Computed values

Q: What does DFT (r2SCAN) give for Ta5Rh2 (No. 139)?
A: The calculated band-gap energy is 0.0 eV.